Ta5NbC2N4 (Amm2) / MACE-MPA-0 (machine-learned potential) / bulk modulus: 296 GPa
Ga5PAs4 (I-4) / r²SCAN / volume: 22 Å³/atom